First-principles data

Compound & Symmetry & Case & Method & Remark & Spin population summed over all Cd atoms [electrons] & Spin population summed over all Si atoms [electrons] \\
\hline
diamond cubic Si & Fd-3m & Cd on Si's site, charge 0, spin 1, about C3v symmetry & r2SCAN on HSE06 geometries & the ground state is unsure & 0.22 & 1.78 \\